Task: estimate the PBEsol result for the (10-11) PbRu2O6 surface (space group No. 162) (film 13.4 angstroms in thickness).
Answer: vacuum work function 5.62 eV

Task: estimate the r2SCAN result for the (110) surface of VPd (space group P4/mmm) (3.8 Å film).
Answer: vacuum work function 4.39 eV

Q: What does r2SCAN give for a (001) film of AlSn4 (about 13 Å thick, with Ge for the outermost Sn)?
A: The vacuum work function is 4.38 eV.

Q: What does r2SCAN give for the (110) surface of monoclinic V6C5 (space group C2/m) (8.4 Å film)?
A: The vacuum work function is 3.37 eV.